According to r2SCAN meta-GGA, LaAu5Al2 in Immm has a hyperbolic bandwidth of 0.00 eV and a mean imaginary part of the interband dielectric function from 800 to 2500 nm of 49.
According to r2SCAN meta-GGA, ScZrAg in Cmcm has a hyperbolic bandwidth of 0.00 eV and a mean imaginary part of the interband dielectric function from 800 to 2500 nm of 38.
At the r2SCAN meta-GGA level, La6Rh2In in C2/m shows a hyperbolic bandwidth of 0.00 eV and a mean imaginary part of the interband dielectric function from 800 to 2500 nm of 45.
At the r2SCAN meta-GGA level, Sr2Ag6Ga3 in R-3c shows a hyperbolic bandwidth of 0.00 eV and a mean imaginary part of the interband dielectric function from 800 to 2500 nm of 48.